Simulation summary

WSSe (P$\bar{3}$m1, No. 164), 2D sheet, 4 monolayers by vdW-DF-cx => ionization energy 5.3 eV
W$_{2}$GeSi$_{3}$(010) slab (Amm2, No. 38), 4.6 Å slab by PBEsol => surface energy 2.3 J/m2
GaAlN$_{2}$(11$\bar{2}$0) slab (P3m1, No. 156), 7.9 Å slab by r2SCAN => electron affinity 3.3 eV
W2C (Pbcn), B substituting for C, 1 in 8 by LDA => density of states within about 0.4 eV of the Fermi level 0.459 states/eV per atom
α-NiS (P63/mmc), (11-20) surface, 6.8 Å film by PBEsol => work function 5.0 eV
Ti$_{3}$MoN$_{2}$ (Imm2, No. 44) by optB86b-vdW (remark: doubtful: it includes the strain energy of another functional's geometry) => formation energy -1.2 eV/atom
HgZnSe$_{2}$ (P3m1, No. 156) by PBEsol => lattice constant a 4.145 Å, lattice constant c 6.878 Å, density 6.880 g/cm³, mean distance to the nearest neighbour 2.503 Å, mean distance from Se to its 4 nearest neighbours 2.556 Å
Pb$_{4}$Se$_{3}$Te(100) slab (C2/m, No. 12), 14.3 Å slab by revPBE (remark: doubtful: the cells may differ in a second way, such as a distortion that only some of them made, so their differences needn't come from the stated change) => electron affinity 4.0 eV
Ge$_{18}$SnC$_{5}$ (P31m, No. 157) by LAK (remark: doubtful: it includes the strain energy of another functional's geometry) => formation energy 0.6 eV/atom
CaGa2P2 (P63/mmc), neutral P vacancy, 30-atom cell by MS2 (remark: doubtful: the moment doesn't fit the electron count, so bands are partly filled on this k-mesh) => net spin moment of the cell 0.816 μB, largest spin moment on one atom 0.053 μB
TiSnS2Se2 (P3m1), neutral Se vacancy (next to 3 Ti), 24-atom cell, from the pure elements by vdW-DF (remark: doubtful: it includes the strain energy of another functional's geometry) => formation energy 2.2 eV
sulvanite-type copper vanadium selenide, substitutional arsenic on the selenium site, doped with 12.5% arsenic by r2SCAN => lattice constant a 5.587 Å, mean distance from the doped site to its 4 nearest neighbours 2.369 Å, change in volume per atom 0.072 %